Ta3TiSi2 (#42)
functional: DFT (LDA)
remark: doubtful: it includes the strain energy of another functional's geometry
formation enthalpy: -0.6 eV/atom

Zn3IrBa (#107)
functional: r²SCAN-L
formation enthalpy: -0.3 eV/atom

TiSeHI (#160)
functional: RPA@r²SCAN
formation enthalpy: -0.8 eV/atom

Si3Se4 (C2/m)
functional: PET-OMAD-S (machine-learned potential)
formation enthalpy: -0.1 eV/atom

Hg3CdSSe3 (R3m)
functional: DFT (PBEsol)
formation enthalpy: -0.2 eV/atom

PbF2 (#136)
functional: hybrid DFT (HSE06)
remark: doubtful: it includes the strain energy of another functional's geometry
formation enthalpy: -2.4 eV/atom
observed: PbF2 (phase not stated): formation enthalpy -677 kJ/mol (298 K)

NiZn8 (I4/mmm)
functional: PET-OMat-S (machine-learned potential)
formation enthalpy: -0.1 eV/atom

Cu2PdLa (#160)
functional: r²SCAN+D3(BJ)-ATM
formation enthalpy: -0.4 eV/atom